Computed values

crystal & space group & functional & Fröhlich coupling constant αh & electron polaron coupling constant α \\
\hline
Mg6SeS5 & C2/m & DFT-r2SCAN & 2.5 & 1.3 \\
monoclinic InSe & - & DFT-r2SCAN & 0.54 & 0.49 \\
ordered Hg0.5Cd0.5Te & P-4m2 & DFT-r2SCAN & 0.64 & 0.19 \\
cubic Hf3N4 & I-43d & DFT-r2SCAN & 0.88 & 0.63 \\